We ran binary-encounter-Bethe (BEB) theory on Hartree-Fock orbitals with an ωB97M-V threshold on gaseous BMe2(NMe3) (name: dimethyl(trimethylamine)boron) (remark: not checked against measurements) and found that its σ_ion (total, electron impact, 8 eV) is 1.24 Å², its σ_ion (total, electron impact, 10 eV) is 1.83 Å², its σ_ion (total, electron impact, 12 eV) is 2.36 Å², its σ_ion (total, electron impact, 15 eV) is 3.77 Å², its σ_ion (total, electron impact, 20 eV) is 7.69 Å² and its σ_ion (total, electron impact, 30 eV) is 13.6 Å².
When gaseous GeH2(NCMe) (name: (acetonitrile)dihydridogermanium) is calculated with binary-encounter-Bethe (BEB) theory on Hartree-Fock orbitals with an ωB97M-V threshold (remark: not checked against measurements), the σ_ion (total, electron impact, 8 eV) is 0.132 Å², the σ_ion (total, electron impact, 10 eV) is 0.975 Å², the σ_ion (total, electron impact, 12 eV) is 1.95 Å², the σ_ion (total, electron impact, 15 eV) is 3.30 Å², the σ_ion (total, electron impact, 20 eV) is 5.55 Å² and the σ_ion (total, electron impact, 30 eV) is 8.69 Å².
When gaseous SiI (name: iodosilylidyne radical) is calculated with binary-encounter-Bethe (BEB) theory on Hartree-Fock orbitals with an ωB97M-V threshold (remark: not checked against measurements), the σ_ion (total, electron impact, 8 eV) is 0.206 Å², the σ_ion (total, electron impact, 10 eV) is 0.683 Å², the σ_ion (total, electron impact, 12 eV) is 1.80 Å², the σ_ion (total, electron impact, 15 eV) is 3.73 Å², the σ_ion (total, electron impact, 20 eV) is 6.16 Å² and the σ_ion (total, electron impact, 30 eV) is 8.62 Å².
When gaseous ZnMe(NC4H8) (name: methyl(pyrrolidino)zinc) is calculated with binary-encounter-Bethe (BEB) theory on Hartree-Fock orbitals with an ωB97M-V threshold (remark: not checked against measurements), the σ_ion (total, electron impact, 8 eV) is 0.113 Å², the σ_ion (total, electron impact, 10 eV) is 0.547 Å², the σ_ion (total, electron impact, 12 eV) is 1.08 Å², the σ_ion (total, electron impact, 15 eV) is 2.81 Å², the σ_ion (total, electron impact, 20 eV) is 6.57 Å² and the σ_ion (total, electron impact, 30 eV) is 12.1 Å².
We ran binary-encounter-Bethe (BEB) theory on Hartree-Fock orbitals with an ωB97M-V threshold on gaseous GaMe2(NEt2) (name: (diethylamido)dimethylgallium) (remark: not checked against measurements) and found that its σ_ion (total, electron impact, 8 eV) is 0.0529 Å², its σ_ion (total, electron impact, 10 eV) is 0.459 Å², its σ_ion (total, electron impact, 12 eV) is 1.07 Å², its σ_ion (total, electron impact, 15 eV) is 2.71 Å², its σ_ion (total, electron impact, 20 eV) is 7.58 Å² and its σ_ion (total, electron impact, 30 eV) is 14.6 Å².
When gaseous SiH (name: silylidyne radical) is calculated with binary-encounter-Bethe (BEB) theory on Hartree-Fock orbitals with an ωB97M-V threshold (remark: not checked against measurements), the σ_ion (total, electron impact, 8 eV) is 0.0589 Å², the σ_ion (total, electron impact, 10 eV) is 0.504 Å², the σ_ion (total, electron impact, 12 eV) is 1.23 Å², the σ_ion (total, electron impact, 15 eV) is 2.18 Å², the σ_ion (total, electron impact, 20 eV) is 3.35 Å² and the σ_ion (total, electron impact, 30 eV) is 4.58 Å².
When gaseous W(C2H4)(CO)4 (name: tetracarbonyl(ethylene)tungsten) is calculated with binary-encounter-Bethe (BEB) theory on Hartree-Fock orbitals with an ωB97M-V threshold (remark: not checked against measurements; Hartree-Fock's electronic state may differ from DFT's), the σ_ion (total, electron impact, 8 eV) is 0.0505 Å², the σ_ion (total, electron impact, 10 eV) is 0.867 Å², the σ_ion (total, electron impact, 12 eV) is 1.91 Å², the σ_ion (total, electron impact, 15 eV) is 3.42 Å², the σ_ion (total, electron impact, 20 eV) is 6.60 Å² and the σ_ion (total, electron impact, 30 eV) is 12.8 Å².
When gaseous Mo(iPrCp)2 (name: bis(isopropylcyclopentadienyl)molybdenum) is calculated with binary-encounter-Bethe (BEB) theory on Hartree-Fock orbitals with an ωB97M-V threshold (remark: not checked against measurements; Hartree-Fock's electronic state may differ from DFT's), the σ_ion (total, electron impact, 8 eV) is 0.457 Å², the σ_ion (total, electron impact, 10 eV) is 1.83 Å², the σ_ion (total, electron impact, 12 eV) is 3.88 Å², the σ_ion (total, electron impact, 15 eV) is 7.74 Å², the σ_ion (total, electron impact, 20 eV) is 16.6 Å² and the σ_ion (total, electron impact, 30 eV) is 29.7 Å².
We ran binary-encounter-Bethe (BEB) theory on Hartree-Fock orbitals with an ωB97M-V threshold on gaseous Ge(OEt) (name: ethoxogermanium) (remark: not checked against measurements) and found that its σ_ion (total, electron impact, 8 eV) is 0.349 Å², its σ_ion (total, electron impact, 10 eV) is 0.866 Å², its σ_ion (total, electron impact, 12 eV) is 1.33 Å², its σ_ion (total, electron impact, 15 eV) is 2.38 Å², its σ_ion (total, electron impact, 20 eV) is 4.56 Å² and its σ_ion (total, electron impact, 30 eV) is 7.69 Å².
When gaseous HfClBr2 (name: dibromochlorohafnium) is calculated with binary-encounter-Bethe (BEB) theory on Hartree-Fock orbitals with an ωB97M-V threshold (remark: not checked against measurements; Hartree-Fock's electronic state may differ from DFT's), the σ_ion (total, electron impact, 8 eV) is 0.0119 Å², the σ_ion (total, electron impact, 10 eV) is 0.272 Å², the σ_ion (total, electron impact, 12 eV) is 0.539 Å², the σ_ion (total, electron impact, 15 eV) is 2.73 Å², the σ_ion (total, electron impact, 20 eV) is 6.71 Å² and the σ_ion (total, electron impact, 30 eV) is 11.2 Å².
When gaseous Al(C5Me5)Me (name: methyl(pentamethylcyclopentadienyl)aluminium) is calculated with binary-encounter-Bethe (BEB) theory on Hartree-Fock orbitals with an ωB97M-V threshold (remark: not checked against measurements), the σ_ion (total, electron impact, 8 eV) is 0.953 Å², the σ_ion (total, electron impact, 10 eV) is 2.17 Å², the σ_ion (total, electron impact, 12 eV) is 3.53 Å², the σ_ion (total, electron impact, 15 eV) is 5.95 Å², the σ_ion (total, electron impact, 20 eV) is 12.3 Å² and the σ_ion (total, electron impact, 30 eV) is 21.6 Å².
We ran binary-encounter-Bethe (BEB) theory on Hartree-Fock orbitals with an ωB97M-V threshold on gaseous LaMe (name: methyllanthanum) (remark: not checked against measurements; its ionization threshold is unsure; Hartree-Fock's electronic state may differ from DFT's) and found that its σ_ion (total, electron impact, 8 eV) is 2.86 Å², its σ_ion (total, electron impact, 10 eV) is 4.58 Å², its σ_ion (total, electron impact, 12 eV) is 6.01 Å², its σ_ion (total, electron impact, 15 eV) is 7.59 Å², its σ_ion (total, electron impact, 20 eV) is 9.51 Å² and its σ_ion (total, electron impact, 30 eV) is 11.2 Å².
We ran binary-encounter-Bethe (BEB) theory on Hartree-Fock orbitals with an ωB97M-V threshold on gaseous Rh(Me-amd)(cod) (name: (1,5-cyclooctadiene)(N,N'-dimethylacetamidinato)rhodium) (remark: not checked against measurements; Hartree-Fock's electronic state may differ from DFT's) and found that its σ_ion (total, electron impact, 8 eV) is 0.283 Å², its σ_ion (total, electron impact, 10 eV) is 1.00 Å², its σ_ion (total, electron impact, 12 eV) is 2.58 Å², its σ_ion (total, electron impact, 15 eV) is 6.16 Å², its σ_ion (total, electron impact, 20 eV) is 14.1 Å² and its σ_ion (total, electron impact, 30 eV) is 26.3 Å².
When gaseous HfI(NMe2)2 (name: bis(dimethylamido)iodohafnium) is calculated with binary-encounter-Bethe (BEB) theory on Hartree-Fock orbitals with an ωB97M-V threshold (remark: not checked against measurements; Hartree-Fock's electronic state may differ from DFT's), the σ_ion (total, electron impact, 8 eV) is 0.491 Å², the σ_ion (total, electron impact, 10 eV) is 1.06 Å², the σ_ion (total, electron impact, 12 eV) is 2.89 Å², the σ_ion (total, electron impact, 15 eV) is 5.88 Å², the σ_ion (total, electron impact, 20 eV) is 11.3 Å² and the σ_ion (total, electron impact, 30 eV) is 18.7 Å².
When gaseous MoCl4(PMe3)2 (name: tetrachlorobis(trimethylphosphine)molybdenum) is calculated with binary-encounter-Bethe (BEB) theory on Hartree-Fock orbitals with an ωB97M-V threshold (remark: not checked against measurements; its ionization threshold is unsure; Hartree-Fock's electronic state may differ from DFT's), the σ_ion (total, electron impact, 8 eV) is 0.00306 Å², the σ_ion (total, electron impact, 10 eV) is 0.295 Å², the σ_ion (total, electron impact, 12 eV) is 1.30 Å², the σ_ion (total, electron impact, 15 eV) is 5.37 Å², the σ_ion (total, electron impact, 20 eV) is 14.9 Å² and the σ_ion (total, electron impact, 30 eV) is 28.2 Å².
We ran binary-encounter-Bethe (BEB) theory on Hartree-Fock orbitals with an ωB97M-V threshold on gaseous SiMe2(SiH3) (name: dimethyl(silyl)silicon) (remark: not checked against measurements) and found that its σ_ion (total, electron impact, 8 eV) is 0.174 Å², its σ_ion (total, electron impact, 10 eV) is 0.613 Å², its σ_ion (total, electron impact, 12 eV) is 1.16 Å², its σ_ion (total, electron impact, 15 eV) is 2.67 Å², its σ_ion (total, electron impact, 20 eV) is 6.07 Å² and its σ_ion (total, electron impact, 30 eV) is 10.6 Å².